With GGA-PBE, we obtain for a substitutional Mo impurity at the W site in tetragonal tungstia (P4/ncc, tetragonal) (substituted fraction x = 1/8) (remark: doubtful: it includes the strain energy of another functional's geometry) a substitution energy E_sub of 0.77 eV.

Calculations on Se substituting for Bi in Tl2SbBi (P4/mmm) (1 in 8) with optB88-vdW yield an electronic DOS in a window of about ±0.4 eV centered on the Fermi energy of 0.511 states/eV per atom.